Calculated properties

Ba2Mg12Sn7 in P-3, #147, (11-20) facet, terminated by Sn over Mg, from the bulk band edges; HSE06; EA: 2.86 eV
GaO2V in R-3m, #166, (0001) facet, terminated by half a plane of Ga over O; r2SCAN; work function φ: 4.27 eV
baddeleyite-type HfO2, S–Nb complex (SO–NbHf); HSE06 (remark: Nb_Hf–S_O(+7) may not be converged; S_O(+8) may not be converged; a level of Nb_Hf–S_O may be missing); association energy for Fermi level at the host's own trapped hole's level (> 0 is attractive): -2.02 eV
BiS4Sc6 in Cmcm, #63, (130) facet, terminated by half a plane of Bi over Sc; r2SCAN; surface energy γ: 0.69 J m⁻²
MgPd2PtO6 in Cmmm, N on O's site, site 8p at 0.21 0.37 0; r2SCAN with HSE06 band edges; trap level Et − Ev (0/−1): 0.23 eV; trap depth Ec − Et (0/−1): 0.26 eV
4H-CSi in P63mc, #186, H–vacancy complex (H_i–v_C); HSE06; trap level Et − Ev (+3/+1): 0.81 eV; trap depth Ec − Et (+3/+1): 2.33 eV; trap level Et − Ev (+1/0): 1.96 eV; trap depth Ec − Et (+1/0): 1.18 eV; trap level Et − Ev (0/−1): 2.66 eV; trap depth Ec − Et (0/−1): 0.48 eV
As3GeInZn in Cm, #8, (001) facet, terminated by As over In; r2SCAN+rVV10; work function φ: 3.83 eV
C15 CaNi2 in Fd-3m, (100) surface, ending in half a plane of Ca over 2 Ni; r2SCAN; Ca surface-atom displacement along the outward normal, referenced to the slab center: 0.12 angstrom